Calculated properties

Yb₆NbO₁₂ (R3̄); DFT-HSE06; density of states within about 0.4 eV of the Fermi energy 0.578 states/eV per atom
hexagonal hafnium diboride; r²SCAN+rVV10; density of states within about 0.4 eV of the Fermi energy 0.096 states/eV per atom
Ti₂IrSi₂ (Immm); LAK (remark: doubtful: the average over energy may be far from the value at the Fermi level itself, and can even change the other way); density of states within about 0.4 eV of the Fermi energy 0.673 states/eV per atom
YTeO (Cmce); DFT-HSE06; density of states within about 0.4 eV of the Fermi energy 0.155 states/eV per atom; Hill-averaged shear modulus G_H 30.28 GPa; Young's modulus (Voigt–Reuss–Hill average) 81.53 GPa; polycrystalline Poisson's ratio ν (Hill average) 0.346; v_L (polycrystal) 4.540 km s⁻¹; polycrystalline transverse sound velocity 2.202 km s⁻¹
LaThSe4Cl4 (C2); HSE06+D3(BJ); density of states within about 0.4 eV of the Fermi energy 0.086 states/eV per atom; highest zone-center phonon frequency of the computed cell 323.1 cm⁻¹
VMoIr₆ (Fm3̄m); DFT-PBEsol; density of states within about 0.4 eV of the Fermi energy 0.759 states/eV per atom; Hill-averaged shear modulus G_H 237.8 GPa; Young's modulus (Voigt–Reuss–Hill average) 585.8 GPa; highest zone-center phonon frequency of the computed cell 221.4 cm⁻¹; enthalpy of mixing ΔH_mix from the Pm3̄m end members VIr₃ and MoIr₃ -1.869 meV per atom; polycrystalline Poisson's ratio ν (Hill average) 0.232
Ru₁₀SiGe (C2/m); DFT (LDA); density of states within about 0.4 eV of the Fermi energy 1.057 states/eV per atom
InMnSn (P4/nmm); DFT-PBEsol; density of states within about 0.4 eV of the Fermi energy 0.630 states/eV per atom; spin polarization around the Fermi energy -21.00 %; largest atomic spin magnetic moment 3.046 μB
Ga4AlN4Sb (Imm2); r²SCAN-L; density of states within about 0.4 eV of the Fermi energy 0.136 states/eV per atom
Co₂Al₂PbSi (Imma); HISS; density of states within about 0.4 eV of the Fermi energy 0.202 states/eV per atom; spin polarization around the Fermi energy 15.09 %; largest atomic spin magnetic moment 0.885 μB
Co₈B₃C (P422); DFT-PBEsol; density of states within about 0.4 eV of the Fermi energy 1.041 states/eV per atom; spin polarization around the Fermi energy -46.37 %; largest atomic spin magnetic moment 0.923 μB
Ti₄Ta₄Se₃S (I4mm); rev-vdW-DF2; density of states within about 0.4 eV of the Fermi energy 0.599 states/eV per atom
Mo₃SnS₇Te (P3m1), -0.5% uniaxial strain along [1-100]; HISS+SOC; density of states within about 0.4 eV of the Fermi energy 0.052 states/eV per atom
LiNiO2 (P21/c); DFT-PBEsol; density of states within about 0.4 eV of the Fermi energy 0.278 states/eV per atom; Hill-averaged shear modulus G_H 70.05 GPa; Young's modulus (Voigt–Reuss–Hill average) 178.6 GPa; highest zone-center phonon frequency of the computed cell 563.9 cm⁻¹; largest atomic spin magnetic moment 0.719 μB; polycrystalline Poisson's ratio ν (Hill average) 0.274
YCo₂Ge₂ (Fmmm); HISS; density of states within about 0.4 eV of the Fermi energy 0.213 states/eV per atom
NbV₃Ni₈ (Immm); r²SCAN+SOC; density of states within about 0.4 eV of the Fermi energy 0.649 states/eV per atom
CaZn2Si2 (I4/mmm); DFT-r2SCAN; density of states within about 0.4 eV of the Fermi energy 0.185 states/eV per atom
V₁₀InGa (C2/m), -2% biaxial strain in the (100) plane; DFT-r2SCAN; density of states within about 0.4 eV of the Fermi energy 0.855 states/eV per atom; total energy per atom referenced to zero strain 10.89 meV per atom; average in-plane normal stress (+ tensile, − compressive) -6.461 GPa
CuPS (Pnma); PBEsol+D3(BJ); density of states within about 0.4 eV of the Fermi energy 0.109 states/eV per atom
Ca₂AgAu₅Ga₄ (Immm); DFT-PBEsol; density of states within about 0.4 eV of the Fermi energy 0.345 states/eV per atom; Hill-averaged shear modulus G_H 33.52 GPa; Young's modulus (Voigt–Reuss–Hill average) 90.00 GPa; highest zone-center phonon frequency of the computed cell 233.2 cm⁻¹; enthalpy of mixing ΔH_mix from the Cmmm end members CaAg₃Ga₂ and CaAu₃Ga₂ -10.56 meV per atom; polycrystalline Poisson's ratio ν (Hill average) 0.343
CrIr₂Zn (Cmmm); optB86b-vdW; density of states within about 0.4 eV of the Fermi energy 0.742 states/eV per atom
Ca2RuPt3 (R-3m); DFT-PBEsol; density of states within about 0.4 eV of the Fermi energy 0.802 states/eV per atom; Hill-averaged shear modulus G_H 70.06 GPa; Young's modulus (Voigt–Reuss–Hill average) 182.5 GPa; highest zone-center phonon frequency of the computed cell 237.4 cm⁻¹; polycrystalline Poisson's ratio ν (Hill average) 0.303; v_L (polycrystal) 4.582 km s⁻¹
YSn (P21/m); rev-vdW-DF2; density of states within about 0.4 eV of the Fermi energy 0.570 states/eV per atom
Nb₄Au (Fmmm); AM05; density of states within about 0.4 eV of the Fermi energy 0.942 states/eV per atom